Sr₂TiTaO₆ (space group P4/mmm) ((001)-plane biaxial strain: +0.75%) was studied in PBEsol, where its lattice parameter a equals 3.997 Å, its c lattice constant equals 7.908 Å, its mass per unit volume equals 6.573 g/cm3, its mean NN distance equals 2.130 Å, its shortest O nearest-neighbour distance equals 1.975 Å and its longest O bond length in the first coordination shell equals 1.998 Å.

Co₂Cu₂InGa (space group P-6m2) was studied in PBE, where its lattice parameter a equals 4.260 Å, its c lattice constant equals 5.189 Å, its mass per unit volume equals 8.746 g/cm3 and its mean NN distance equals 2.457 Å.

Within PBE, Zn₃Ga₂O₆ (space group R3m) is found to have a lattice parameter a of 3.239 Å, a c lattice constant of 42.12 Å, a mass per unit volume of 5.618 g/cm3, a mean NN distance of 1.981 Å, a shortest Zn nearest-neighbour distance of 1.992 Å and a longest Zn bond length in the first coordination shell of 1.999 Å.

Within PBEsol, Cd₃ZnSe₄ (space group Cm) ((010)-plane biaxial strain: -1%) is found to have a lattice parameter a of 15.49 Å, a lattice parameter b of 4.262 Å, a c lattice constant of 7.246 Å, a mass per unit volume of 5.636 g/cm3, a mean NN distance of 2.532 Å and a shortest Cd nearest-neighbour distance of 2.594 Å.